DFT results

With rev-vdW-DF2, we obtain for the reaction MoOCl4* → MoCl4* + O* on Mo(110) precovered with 14.3 Al per nm² (1.12 nm² cell) (remark: the saddle has no imaginary mode on a rigid slab) a Mo-O bond length in the transition state (breaking bond) of 2.50 Å, a q$_{Bader}$(ads) at the TS of -4.09 e and a ΔZPE‡ (forward) of -0.02 eV.